{"compound": "Pt3Te2", "space_group": "R32", "method": "r²SCAN", "bulk modulus K [GPa]": 118}
{"compound": "orthorhombic SnHgSe", "space_group": "Cmme", "system": "neutral Sn vacancy (VSn), tin-rich environment", "method": "r2SCAN+rVV10", "energy of formation [eV]": 0.7}